PBE+D3(BJ) predicts that the (10-10) surface of wurtzite CdSe (P63mc) (3.8 Å film) has an IP of 5.53 eV. When CdSe (wurtzite, P63mc) is measured, the ionisation energy is 6.62 eV (photothreshold).
PBEsol0 gives the (0001) surface of Rh2O3 (R-3c) (18.7 Å film) an IP of 6.26 eV.
r2SCAN meta-GGA gives a (100) slab of SnSi2Ge3 (Pmn21, No. 31) (6.1 Å film with H-terminated surfaces) an IP of 4.84 eV.
GGA-PBEsol gives a (111) slab of vacancy-ordered double perovskite cesium hafnium chloride (11.9 Å thick) an IP of 6.83 eV.